First-principles data

r²SCAN+rVV10 with PBEsol's Born charges and ε∞ gives perovskite SrTiO3 with 4 Ca for Sr in 8 formula units (one quasi-random cell, (111) film at 0% biaxial strain, space group P1, pseudocubic axes a ≤ b ≤ c, single domain at 0 K and fixed strain) (remark: this method missed its lab check; the perovskite cell's tilts and polarity may come from its cation order; a very soft mode makes the permittivity uncertain normal to the film; the cell is polar, so this may be a frozen ferroelectric's response; omits the quantum motion that keeps real SrTiO3 non-polar) a mean static permittivity of 239, a static permittivity normal to the film of 215, a static permittivity along a of 163, a static permittivity along b of 510 and a static permittivity along c of 43.0.
r²SCAN+rVV10 predicts that an anatase cell of 12 TiO2 units in which gallium replaces 2 of the titanium atoms and 1 oxygen atom is missing (most stable of the configurations tested, unstressed C2/m structure) (remark: not checked against measurements) has a mean bond length of Ti of 1.932 Å, an effective coordination number of Ti of 5.7, a mean bond length of Ga of 1.903 Å and an effective coordination number of Ga of 4.8.
r2SCAN meta-GGA gives a free-standing 0.77 nm thick (100) film of NiSi in Pnma (12 atomic layers, both faces Si-terminated and cut 0.87 Å above the next Ni layer, with 5.4 N atoms/nm² adsorbed in an ordered layer on the top face, 300 K, current along [010], by projection on atomic spheres) (remark: partly reconstructed from the ideal cut) a share of the ballistic conductance (layer 6 from the top, Ni) of 10.4 %, a share of the ballistic conductance (layer 7 from the top, Ni) of 10.4 %, a share of the ballistic conductance (layer 8 from the top, Si) of 3.2 %, a share of the ballistic conductance (layer 9 from the top, Si) of 3.4 %, a share of the ballistic conductance (layer 10 from the top, Ni) of 14.6 % and a share of the ballistic conductance (layer 11 from the top, Ni) of 16.4 %.
a collision-limit estimate on r²SCAN-D4//PBE0-D3(BJ) predicts that the gas-phase reaction Ru(MeCp)2 → Ru(MeCp) + MeCp (remark: not checked against measurements) has a log10 of an upper bound on the high-pressure rate constant in s⁻¹ (200 °C) of -40.1, a log10 of an upper bound on the high-pressure rate constant in s⁻¹ (300 °C) of -29.3 and a log10 of an upper bound on the high-pressure rate constant in s⁻¹ (400 °C) of -21.7.
ωB97M-V//ωB97X-D3(BJ) gives gaseous tBu (name: tert-butyl radical) (remark: not checked against measurements) a vertical ionization energy of 7.01 eV.
transition-state theory on optB88-vdW//r²SCAN+rVV10 predicts that the reaction Ge-H* + BCl3 → Ge-Cl* + BHCl2 on H-terminated Si0.5Ge0.5(100)-(2×1) (one H per dimer atom) (1.22 nm² periodic slab, gas held at 10 Pa) (remark: r2SCAN+rVV10 missed its lab check on sticking probabilities; one random arrangement of the alloy) has a Arrhenius activation energy of the reaction from the adsorbed state (250 °C) of 0.39 eV, a log10 of the rate constant of the reaction from the adsorbed state in s⁻¹ (250 °C) of 7.9, a log10 of the reverse rate constant in s⁻¹ (250 °C) of 8.0 and a log10 of the reaction probability per collision (250 °C) of -4.8.
HSE06-D3(BJ)//r²SCAN+rVV10 gives the reaction Si* + H(Me2amd)(g) → Si(Me2amd)* + H* (on O) (Me2amd = N,N'-dimethylacetamidinate) at a top Si atom (originally bonded to 4 O) on a-SiO2 with 1.4 free OH/nm² (simulation cell with a 1.45 nm² cross-section parallel to the surface) (remark: not checked against measurements; a state may be metastable; one patch of a glass that a learned potential made; the site is in a strained three-membered ring; the surface is metastable, as it has a lower form) a reaction energy of the ligand's uptake of -1.70 eV.
RPBE//rev-vdW-DF2 gives ring cleavage of surface-bound cyclo[C(CH3)(O)CHCHCHCH] to give the open-chain species CH3C(O)CHCHCHCH* on Ir(111) (remark: not checked against measurements) a reaction energy (each species adsorbed separately) of -0.18 eV.